Computed values

According to r2SCAN, Pt1 S3 Se4 Y8 (space group No. 166) has a bulk modulus B of 80 GPa. According to r2SCAN+rVV10, the palladium vanadium selenide PdVSe4 (space group No. 8) has a bulk modulus B of 38 GPa.